Calculated properties

Q: What does r2SCAN+rVV10 with HSE06 band edges + a hydrogenic model with r2SCAN's band mass give for Sn_Bi in BiSbTe3 [P2/m] (chemically ordered alloy, growth conditions giving the lowest formation energy, Δμ(Sn) = -0.58 eV, Δμ(Bi) = -0.67 eV with respect to elemental Sn and Bi) (remark: an unsure finite-size correction; not checked against measurements)?
A: The formation energy with Fermi level at valence band top (charge 0) is 0.22 eV.

Q: What does LC-ωPBE-D3(BJ)/SMD//B3LYP-D4 give for HCl-induced Hf–O bond scission in Hf(OSiH3)2(OH)-OSiH3 (a cluster representing hafnium silicate) in water (with 3 extra waters treated explicitly, 1 mol L⁻¹ preassembled etchant, metal first coordinates the incoming group) (remark: this method missed its lab check; includes the metal's uptake of water; the metal may hold too few waters; forms with a further bridge, which can be much lower, were left out)?
A: The Gibbs energy of the product complex relative to the separated reactants (25 °C) is -54.3 kJ/mol.

Task: estimate the transition-state theory with Eckart tunneling on ωB97M-V//ωB97X-D3(BJ) result for the gas-phase formation of SiH2F2 and BH2F from SiHF3 and BH3 via ligand exchange (remark: not checked against measurements).
Answer: log10 of the reaction probability per collision (100 °C, high-pressure limit) -12.4, log10 of the reaction probability per collision (200 °C, high-pressure limit) -10.7, log10 of the reaction probability per collision (300 °C, high-pressure limit) -9.5 and log10 of the reaction probability per collision (400 °C, high-pressure limit) -8.7

Task: estimate the r2SCAN+rVV10 result for a C atom (bonded to 3 H and Al; one of 2 alike) of intact adsorbed AlMe3 on pristine am-Al2O3 surface (θ = 0.90 nm⁻²) (remark: one small patch, and a learned potential made the glass; at best metastable, as a reacted form is lower).
Answer: shortest bond length C-H 1.09 Å, longest bond length C-H 1.10 Å, bond length C-Al 1.95 Å and height above the adsorbate-free surface's top heavy atom 2.5 Å

Task: estimate the HSE06 ΔSCF on r2SCAN+rVV10 geometries result for a B atom (in a molecule with no bond to the surface; bonded to 3 N) of intact adsorbed B(NMe2)3 on α-cristobalite SiO2(101) with 4.9 single silanols per nm² (coverage 0.61 per nm²) (remark: its lab check passed, but had no case like this).
Answer: core-level B 1s binding energy (from the vacuum level of the adsorbate-free surface, calibrated to one measured line) 196.10 eV

Q: What does harmonic transition-state theory on rev-vdW-DF2 give for AlH(CH3)2Cl* → Al(CH3)2Cl* + H* on the Al-terminated Ni2Al3(10-11) surface (remark: this method missed its lab check on barriers)?
A: The log10 of the forward rate constant in s⁻¹ (200 °C) is 9.5, the log10 of the forward rate constant in s⁻¹ (300 °C) is 10.1, the log10 of the forward rate constant in s⁻¹ (400 °C) is 10.5 and the log10 of the backward rate constant in s⁻¹ (300 °C, per site at unit coverages) is 10.1.

Task: estimate the HSE06 result for an As_Ge-V_Ge pair in rutile GeO2 [P42/mnm] (charge -2, spin 1/2, about C1 symmetry, nucleus: O with 3 Ge at 1.87 to 1.92 Å, 2.65 Å from the atom with the most spin).
Answer: principal ¹⁷O hyperfine value (smallest in size) -0.31 MHz, principal ¹⁷O hyperfine value (middle in size) -0.59 MHz, principal ¹⁷O hyperfine value (largest in size) -12.0 MHz and core-polarization part of the isotropic ¹⁷O hyperfine coupling 2.79 MHz

Task: estimate the PBEsol result for a single Ir adatom on Mo(100).
Answer: distance to the nearest Mo atom (at its lowest site) 2.54 Å, height above the clean surface's outermost atom (at its lowest site) 1.11 Å, Bader charge (at its lowest site) -1.06 e and magnitude of its Hirshfeld spin moment (at its lowest site) 0.00 μB

Q: What does rev-vdW-DF2 give for the elementary step CH3CH(CH3)NC(CH3)N* → CH3C(CH3)NC(CH3)N* + H* over Al/Ni-terminated NiAl(110) with 12.8 Al adatoms per nm² (0.94 nm² surface supercell) (remark: not checked against measurements; the surface itself rearranges)?
A: The reaction energy (each species adsorbed separately) is 1.09 eV.

Task: estimate the r2SCAN molecular dynamics result for the S primary knock-on atom (PKA) in tungsten sulfide WS2 (2H, atom with 3 W neighbours, 168-atom supercell, 0 K, lattice constants from r2SCAN+rVV10, PKA direction ≈3° from [11-20], 47° from the direction to a bonded neighbour, path passing 0.2 Å from the S atom 3.2 Å along it, one MD run with a 24.8 eV PKA).
Answer: kinetic energy of the struck atom (at 3.71 fs) 23.44 eV, kinetic energy of the struck atom (at 5.62 fs) 21.77 eV, kinetic energy of the struck atom (at 8.64 fs) 18.51 eV, kinetic energy of the struck atom (at 11.93 fs) 15.58 eV, kinetic energy of the struck atom (at 18.27 fs) 8.71 eV and kinetic energy of the struck atom (at 26.46 fs) 6.81 eV

Task: estimate the BEEF-vdW on rev-vdW-DF2 geometries result for an ordered monolayer of the thiol C4H10S (R-SH → RS* + ½ H2, R = butyl) on Al(111) (clean surface) (grafting density 4.84 molecules/nm², 1 per simulation cell) (remark: not checked against measurements; a thicker slab binds a little more weakly).
Answer: reaction energy per molecule (from the uncoated surface and the gas, negative if favourable) -1.16 eV

Q: What does LAK on r2SCAN geometries give for an O atom (bonded to 3 In and 1 Zn; 3.17 Å from the defect) at an O vacancy holding one H (charge +1; as H on metal; the missing O was bonded to 3 In and 1 Zn; nearest metals In at 2.0 Å, Zn at 2.3 Å, In at 2.4 Å, In at 2.5 Å and Zn at 2.8 Å) in amorphous 2:1:3 indium-gallium-zinc oxide (remark: such values missed their lab check; a learned potential made the glass)?
A: The quadrupole coupling C_Q of ¹⁷O is 2.45 MHz.

Q: What does DD-r2SCAN give for a P_Ge-V_Ge pair in Ge (spin magnetic moments of 1 and 0 μB in charge states -2 and -3, respectively) (remark: less sure for a partly filled level; such values missed their lab check)?
A: The relaxation energy (charge -2, from the geometry of charge -3) is 0.05 eV, the Huang Rhys factor (charge -2, from the geometry of charge -3) is 3.6, the effective phonon energy (charge -2, along the -2/-3 configuration coordinate) is 13 meV, the relaxation energy (charge -3, from the geometry of charge -2) is 0.05 eV, the Huang Rhys factor (charge -3, from the geometry of charge -2) is 3.9 and the effective phonon energy (charge -3, along the -2/-3 configuration coordinate) is 14 meV.

Q: What does ωB97M-V/SMD//B3LYP-D4 with no outer waters give for aqueous [Ti(C4H5O6)(OH)2(H2O)2]⁺ (distorted octahedral, singlet, ligand bound by 1 alcohol O and 1 alcohol OH, protonated at carboxyl O ×2 and coordinated alcohol O; ligand, in any protonation state: L-tartrate)?
A: The Wiberg bond order from Ti to the ligand's alcohol O is 0.87, the Wiberg bond order from Ti to the ligand's alcohol OH is 0.21, the lowest Wiberg bond order from Ti to hydroxide is 1.06, the highest Wiberg bond order from Ti to hydroxide is 1.07, the lowest Wiberg bond order from Ti to water is 0.30 and the highest Wiberg bond order from Ti to water is 0.34.

Q: What does TASK give for N on Si's site near the interface of pseudomorphic Si0.75Ge0.25 on Si(001) (3.1 Å into the Si0.75Ge0.25 from interface 1, at a site bonded to 4 Si) (remark: one site in one model; the same calculation in HSE06 missed its lab check)?
A: The transition level above valence band of Si0.75Ge0.25 (0/-1) is 0.51 eV.

Task: estimate the DD-PBE0 on HSE06 geometries result for Co on Ti's site in rutile TiO2 [P42/mnm] (charge 0, spin 1/2, about C1 symmetry, nucleus: O with 1 Co at 1.85 Å and 2 Ti at 1.96 to 2.06 Å, 1.85 Å from the atom with the most spin) (remark: a lower, rearranged state exists).
Answer: isotropic ¹⁷O hyperfine coupling a -2.73 MHz, axial ¹⁷O hyperfine coupling b (A∥ = a + 2b) -16.2 MHz, quadrupole coupling eQVzz/h of ¹⁷O -5.58 MHz and net spin on the atom (in its Voronoi cell) 0.066 electrons

Q: What does r2SCAN-D4//ωB97X-D3(BJ) give for the gas-phase oxidative addition IrH(CO)3 + Si2H6 → IrH(SiH3)2(CO)3 (remark: the same calculation in ωB97M-V missed its lab check on activation energies)?
A: The activation enthalpy at 298 K (from separated reactants, singlet path) is 7.0 kJ/mol.

Task: estimate the RPBE result for Cu diffusion along the [1-210] symmetric tilt boundary with a (20-21) boundary plane in hcp Ru (remark: the same calculation in r2SCAN missed its lab check).
Answer: segregation energy from its most stable site in bulk Ru (negative if bound) -0.56 eV

Q: What does HSE06 on r2SCAN+rVV10 geometries give for the noncentrosymmetric orthorhombic Pca2₁ polymorph of Hf0.5Zr0.5O2 ((101) film, +2% biaxial strain, one Hf16Zr16O64 SQS, lowest-barrier unconstrained switching path found, 32 f.u.) (remark: not checked against measurements; its saddle is one of uniform reversal)?
A: The switching barrier is 41.0 meV per formula unit.

Task: estimate the HSE06 on r2SCAN geometries result for an In atom (bonded to 6 O at 2.05 to 2.53 Å) in amorphous 2:1:1 indium-gallium-zinc oxide (quenched structure 8, no defects) (remark: such values missed their lab check, which had only other elements; a learned potential made the glass).
Answer: quadrupole coupling C_Q of ¹¹⁵In 378 MHz

Q: What does PBE0-D3(BJ)/SMD//B3LYP-D4 give for the aqueous cleavage of the Si-O bond of Si(OH)F2-OSi(OH)3 (a cluster model of SiO2) by HO2⁻ (keeping its O-O bond) (3 further explicit waters, etchant at 1 mol/L, an alternative to the lowest path found, associative path) (remark: this method missed its lab check)?
A: The Gibbs energy barrier at 25 °C (largest rise from the reactants or any minimum reached first) is 80.5 kJ/mol.

Q: What does r2SCAN give for C on Si's site near the interface of SiO2 on the polar faces of 4H-SiC (model 3) (3.2 Å into the 4H-SiC from interface 1, the Si face, (0001), of 4H-SiC against SiO2, at a site bonded to 4 C) (remark: one site in one model; one charge is only metastable; the same calculation in HSE06 missed its lab check)?
A: The transition level above valence band of 4H-SiC (+1/0) is -0.18 eV.

Q: What does LAK on r2SCAN geometries give for an O atom (bonded to 3 Ga; 3.39 Å from the defect) at interstitial H (charge -1; as a hydroxyl; nearest metals Ga at 2.4 Å, Ga at 2.6 Å, Ga at 2.8 Å, Ga at 2.8 Å and Ga at 2.9 Å) in amorphous Ga2O3 (remark: such values missed their lab check; a learned potential made the glass; metals trap two of the electrons)?
A: The quadrupole coupling C_Q of ¹⁷O is 5.39 MHz.

Task: estimate the HSE06 on r2SCAN geometries result for a Ga atom (bonded to 4 O at 1.81 to 1.85 Å) in amorphous 5:1:3 indium-gallium-zinc oxide (quenched structure 5, no defects) (remark: such values missed their lab check; a learned potential made the glass).
Answer: quadrupole coupling C_Q of ⁷¹Ga -10.3 MHz

Q: What does optB86b-vdW on r2SCAN geometries give for vacancy-assisted bismuth migration in intermetallic Al3Sc [Pm-3m] (on the Al sublattice, in a pair with one Al vacancy) (remark: not checked against measurements; activation energies built on it missed their lab check)?
A: The migration barrier (in all three dimensions) is 1.10 eV and the top of the highest hop in which the guest moves (above the lowest guest-vacancy pair) is 0.74 eV.

Q: What does rev-vdW-DF2 give for an ordered monolayer of the alcohol C8H18O (R-OH → RO* + ½ H2, R = octyl) on Au(111) (clean surface) (grafting density 5.49 molecules/nm², 2 per simulation cell) (remark: this kind of calculation missed its lab check; without the herringbone reconstruction)?
A: The monolayer thickness (from the uncoated surface's top atom to the molecules', not counting H) is 10.8 Å.

Task: estimate the collision-limit rate theory on CCSD(T)//ωB97X-D3(BJ) result for the gas-phase protolysis RhHCl2 + H2 → RhH2Cl + HCl (remark: the same calculation in ωB97M-V missed its lab check on rates; no saddle was found, and the real rate may be far lower; a large T1 diagnostic; one step's saddle wasn't found in DFT; the pair may lose H2 instead; needs a change of spin, so may be far slower).
Answer: log10 of an upper bound on the rate constant in cm³ molecule⁻¹ s⁻¹ (100 °C, singlet path, high-pressure limit) -10.1, log10 of an upper bound on the rate constant in cm³ molecule⁻¹ s⁻¹ (200 °C, singlet path, high-pressure limit) -9.8, log10 of an upper bound on the rate constant in cm³ molecule⁻¹ s⁻¹ (300 °C, singlet path, high-pressure limit) -9.6 and log10 of an upper bound on the rate constant in cm³ molecule⁻¹ s⁻¹ (400 °C, singlet path, high-pressure limit) -9.5

Task: estimate the r2SCAN result for an O atom (bonded to 3 In and 1 Ga; 3.21 Å from the defect) at an O vacancy (charge 0; the missing O was bonded to 2 In and 1 Ga; nearest metals Ga at 1.5 Å, In at 1.9 Å, In at 2.4 Å, In at 3.2 Å and Ga at 3.3 Å) in amorphous In-Ga oxide (In:Ga = 2:1) (remark: not checked against measurements; a learned potential made the glass; with the core hole its sign may differ).
Answer: initial-state O 1s binding-energy shift (relative to its element's mean in the defect-free film) 0.13 eV and initial-state O 1s binding-energy shift (relative to the same atom without the defect) 0.01 eV

Q: What does PBEsol give for Zn_5 on clean tetragonal W2N(001) (β-Mo2N structure) (adsorption only, no surface reaction) (remark: the same calculation in r2SCAN+rVV10 missed its lab check; the surface is metastable, as it has a lower form)?
A: The energy of the heaped or upright form less the flat-lying form is 1.68 eV.

Q: What does harmonic transition-state theory on r2SCAN+rVV10//rev-vdW-DF2 give for the elementary step N2O* → NO* + N* on CO-covered Rh(111) with 9.9 preadsorbed CO per nm² (1.01 nm² surface supercell) (remark: the same calculation in rev-vdW-DF2 missed its lab check on clean surfaces' barriers; the barrier may be too high, as the path starts above the reactants' lowest state; the barrier may be too low, as DFT didn't follow the whole path; an earlier saddle may be higher; the slab's lower magnetic state isn't used)?
A: The log10 of the forward rate constant in s⁻¹ (200 °C) is 3.6, the log10 of the forward rate constant in s⁻¹ (300 °C) is 5.1, the log10 of the forward rate constant in s⁻¹ (400 °C) is 6.1, the log10 of the backward rate constant in s⁻¹ (300 °C, per site at unit coverages) is -1.4 and the log10 of the reaction probability per collision from the gas (300 °C, if the layer doesn't block it) is -4.3.

Task: estimate the r2SCAN result for the Si (310) surface [Fd-3m] (stepped cleavage, slab 18.1 Å thick, in-plane lattice vectors of 10.18 and 10.18 Å at 115° to each other) (remark: may be a surface state).
Answer: depth of the highest filled level below the vacuum level (the lower of its 2 distinct values) 4.72 eV and depth of the highest filled level below the vacuum level (the higher of its 2 distinct values) 4.94 eV

Q: What does ωB97M-V//ωB97X-D3(BJ) give for gaseous Fe(SiH3)(CO)2 (name: dicarbonyl(silyl)iron) (remark: not checked against measurements; a ground state's spin is unsure; spin-contaminated)?
A: The adiabatic ionization energy (the cation is rearranged) is 7.06 eV.